Simulation summary

an M-phase (P21/c) ZrO2 (-101) film with 8 layers of metal ions and vacuum on both sides (with 1 adsorbed NH3 per face in a 35 Å² surface unit cell) was studied in r2SCAN+rVV10 (remark: not checked against measurements; sensitive to the arrangement of H), where its size of the vacuum-level shift from one face to the other equals 0.01 eV and its IE shift vs. bare film (from bulk Ev, avg. of both faces) equals -1.05 eV. Within HSE06 on r2SCAN+rVV10 geometries, a substrate-free Hf0.5Zr0.5O2 film 6 cation layers thick, cut parallel to the (100) plane of the antipolar Pbca crystal (hkl relative to a 10.0 Å × 5.2 Å × 5.1 Å cell, alternating Hf and Zr cation planes, each surface covered with 2 H2O per 27 Å² cell) (remark: not checked against measurements; sensitive to the arrangement of H) is found to have a size of the vacuum-level shift from one face to the other of 0.00 eV and an IE shift vs. bare film (from bulk Ev, avg. of both faces) of -0.45 eV.